Simulation summary

## TiN(111), with a full layer of O in the places of the next N, and H on one O in three, carrying the product of O-H* + MoO2Br2 → O-MoO2Br* + HBr, reaction MoO2Br* + H2 → MoHOBr(OH)*, 0.93 nm² cell, gas at 10 Pa
transition-state theory on rev-vdW-DF2//r2SCAN+rVV10 results
remark: not checked against measurements; a higher saddle may lie on the way; other bonds change too; the product can fall back, so it assumes a further step that takes 1 s; the reference surface relaxed to a lower form
log10 of the site-normalised net rate (s⁻¹) at 150 °C, parallel reactions not considered: -14.5
log10 of the site-normalised net rate (s⁻¹) at 250 °C, parallel reactions not considered: -13.8
log10 of the site-normalised net rate (s⁻¹) at 350 °C, parallel reactions not considered: -13.3
log10 of the site-normalised net rate (s⁻¹) at 450 °C, parallel reactions not considered: -12.9

## bare W(110), reaction Hf(NMe2)4 → C8H23HfN4* + H* (by C-H scission; Hf(NMe2)4 = tetrakis(dimethylamido)hafnium) at a full inhibitor layer of 1-hexene (bound by BuCHCH2 → C6H11* + ½ H2; 3.4 per nm²), 1.48 nm² cell, gas at 10 Pa
transition-state theory on rev-vdW-DF2//r2SCAN+rVV10 results
remark: not checked against measurements; assumes that the H is carried off; the inhibitors move aside, over an unknown barrier; with estimated vibrations
log10 of the site-normalised net rate (s⁻¹) at 150 °C, parallel reactions not considered: -16.3
log10 of the site-normalised net rate (s⁻¹) at 250 °C, parallel reactions not considered: -14.5
log10 of the site-normalised net rate (s⁻¹) at 350 °C, parallel reactions not considered: -13.2

## amorphous HfO2 with 6.7 OH per nm², carrying the product of O-H* + MoOF4 → O-MoOF3* + HF, reaction MoOF3* + H2 → MoHF3(OH)*, 1.19 nm² cell, gas at 10 Pa
transition-state theory on optB88-vdW//r2SCAN+rVV10 results
remark: not checked against measurements; one patch of a glass that a learned potential made; the precursor's own reaction is doubtful; the product can fall back, so it assumes a further step that takes 1 s; with estimated vibrations
log10 of the site-normalised net rate (s⁻¹) at 150 °C, parallel reactions not considered: -20.2
log10 of the site-normalised net rate (s⁻¹) at 250 °C, parallel reactions not considered: -18.3
log10 of the site-normalised net rate (s⁻¹) at 350 °C, parallel reactions not considered: -17.0
log10 of the site-normalised net rate (s⁻¹) at 450 °C, parallel reactions not considered: -16.0

## Cu(111) (clean surface), reaction [C6H6N]* + Ru(EtCp)(dmpd) → dmpd* + [C6H6N]Ru(EtCp) (Ru(EtCp)(dmpd) = (2,4-dimethylpentadienyl)(ethylcyclopentadienyl)ruthenium) at a full inhibitor layer of aniline (bound by aniline → C6H6N* + ½ H2; 5.4 per nm²), lateral cell area 1.48 nm², under 10 Pa of gas
transition-state theory on r2SCAN+rVV10 results
remark: not checked against measurements; a surface atom is drawn up, over an unknown barrier; from a constrained structure, not a true saddle; the final products' energy is unknown; with estimated vibrations
log10 of the site-normalised net rate (s⁻¹) at 150 °C, parallel reactions not considered: -44.7
log10 of the site-normalised net rate (s⁻¹) at 250 °C, parallel reactions not considered: -36.4
log10 of the site-normalised net rate (s⁻¹) at 350 °C, parallel reactions not considered: -30.8

## Mo(110) (clean surface), reaction C2H5S* → C2H5* + S* at a full inhibitor layer of diethyl sulfide (bound by Et2S → C2H5S* + C2H5*; 2.6 per nm²), surface cell area 1.54 nm²
transition-state theory on rev-vdW-DF2//r2SCAN+rVV10 results
remark: r2SCAN+rVV10 missed its lab check on layers' densities and losses; other bonds change too; the loss may only thin the layer; the product can fall back, so it assumes a further step that takes 1 s; the products may lie far above their lowest places; the reference surface relaxed to a lower form; with estimated vibrations
log10 of the site-normalised net rate (s⁻¹) at 150 °C, parallel reactions not considered: 5.9
log10 of the site-normalised net rate (s⁻¹) at 250 °C, parallel reactions not considered: 4.8
log10 of the site-normalised net rate (s⁻¹) at 350 °C, parallel reactions not considered: 4.0
log10 of the site-normalised net rate (s⁻¹) at 450 °C, parallel reactions not considered: 3.4

## Ru(0001) (clean surface), reaction Ta(NtBu)(NMe2)3 → Ta(NtBu)(NMe2)2* + NMe2* (Ta(NtBu)(NMe2)3 = (tert-butylimido)tris(dimethylamido)tantalum) at a full inhibitor layer of butanethiol (bound by BuSH → C4H9S* + ½ H2; 5.7 per nm²), lateral cell area 1.57 nm², under 10 Pa of gas
transition-state theory on rev-vdW-DF2//r2SCAN+rVV10 results
remark: not checked against measurements; a surface atom is drawn up, over an unknown barrier; from a constrained structure, not a true saddle; the final products' energy is unknown; with estimated vibrations
log10 of the site-normalised net rate (s⁻¹) at 150 °C, parallel reactions not considered: -88.6
log10 of the site-normalised net rate (s⁻¹) at 250 °C, parallel reactions not considered: -73.0
log10 of the site-normalised net rate (s⁻¹) at 350 °C, parallel reactions not considered: -62.3

## amorphous MoO₃ with 4.1 OH/nm² (model of the native oxide on Mo), reaction O-H* + Ru(tmm)(CO)3 → O-Ru(CO)3(tmm·H)* (Ru(tmm)(CO)3 = tricarbonyl(trimethylenemethane)ruthenium) at a full inhibitor layer of aniline (bound by aniline + OH* → C6H6N* + H2O; 2.7 per nm²), lateral cell area 1.46 nm², under 10 Pa of gas
transition-state theory on optB88-vdW//r2SCAN+rVV10 results
remark: not checked against measurements; a structure isn't fully relaxed; a surface atom is drawn up, over an unknown barrier; from a constrained structure, not a true saddle; one patch of a glass that a learned potential made; the product can fall back, so it assumes a further step that takes 1 s; with estimated vibrations
log10 of the site-normalised net rate (s⁻¹) at 150 °C, parallel reactions not considered: -12.6
log10 of the site-normalised net rate (s⁻¹) at 250 °C, parallel reactions not considered: -12.8
log10 of the site-normalised net rate (s⁻¹) at 350 °C, parallel reactions not considered: -12.9

## methylated amorphous SiO₂ with 2.8 Si-CH₃/nm² and 1.4 OH/nm² (model of SiOCH), reaction O-H* + Cu(dmap)2 → O-Cu(dmap)* + Hdmap (Cu(dmap)2 = bis(1-dimethylamino-2-propoxo)copper), lateral cell area 1.45 nm², under 10 Pa of gas
transition-state theory on optB88-vdW//r2SCAN+rVV10 results
remark: r2SCAN+rVV10 missed its lab check on sticking probabilities; one patch of a glass that a learned potential made; the slab may have a lower form
log10 of the site-normalised net rate (s⁻¹) at 150 °C, parallel reactions not considered: 2.1
log10 of the site-normalised net rate (s⁻¹) at 250 °C, parallel reactions not considered: 4.1
log10 of the site-normalised net rate (s⁻¹) at 350 °C, parallel reactions not considered: 4.1
log10 of the site-normalised net rate (s⁻¹) at 450 °C, parallel reactions not considered: 4.0